First-principles data

Crystal  Space group  Functional  Result
LaLuBr2F4  R3m  r²SCAN+D3  density 6.15 g/cm³; energy above competing phases 71 meV/atom
BaRh2B2H  I4mm  r2SCAN meta-GGA  density 7.01 g/cm³; energy above competing phases -3 meV/atom; cohesive energy 5.17 eV/atom; states at Fermi level 0.37 per eV per atom
UAl2Si2  Cmmm  r2SCAN meta-GGA  density 6.69 g/cm³; energy above competing phases 51 meV/atom; cohesive energy 4.61 eV/atom; states at Fermi level 0.62 per eV per atom
TaIr3Sn5  P3m1  r2SCAN meta-GGA  density 11.90 g/cm³; energy above competing phases 29 meV/atom; cohesive energy 5.45 eV/atom; states at Fermi level 0.38 per eV per atom